Si₇C in P4̄m2, at 15 GPa / hybrid DFT (HSE06) / average volume per atom 15.5 Å³/atom
InPt₂Mg in P4/mmm / DFT-LDA / average volume per atom 15.8 Å³/atom
ZrCs₂BrCl₅ in Cm / DFT (r2SCAN) / average volume per atom 32.4 Å³/atom
CsFrAt₂ in P4/mmm, +1.6% biaxial strain in the (001) plane / r2SCAN+rVV10+SOC / average volume per atom 52.5 Å³/atom
ordered In₀.₅Al₀.₅Sb in Pmm2 / PET-OMAD-S (machine-learned potential) / average volume per atom 31.7 Å³/atom
Pt₂CsFr₃H₄ in Amm2 / DFT (r2SCAN) / average volume per atom 27.4 Å³/atom
CdZn₅MgSe₇ in Cm / DFT (r2SCAN) / average volume per atom 24.0 Å³/atom
PdNi2AgSn2 in Cmmm, +0.8% biaxial strain in the (100) plane / r2SCAN+SOC / average volume per atom 17.9 Å³/atom